First-principles data

When Mo(CO)6 on (2×1) Si0.5Ge0.5(100) with the dimer dangling bonds saturated by hydrogen, one H per dimer atom (associative (non-dissociative) adsorption at 0.82 nm⁻²) is calculated with r2SCAN+rVV10 (remark: one random arrangement of the alloy), the minimum non-bonding separation of adsorbate Mo from surface H is 3.54 angstrom.

When Mo(C6H6)2 adsorbed on amorphous Si3N4 with 4.3 NH2 and 4.3 NH per nm² (associative (non-dissociative) adsorption at 0.86 nm⁻²) is calculated with r2SCAN+rVV10 (remark: one small patch, and a learned potential made the glass; the surface is metastable, as it has a lower form), the minimum non-bonding separation of adsorbate Mo from surface H is 2.96 angstrom and the largest adsorption-induced change in Mo-C bond length is 0.036 angstrom.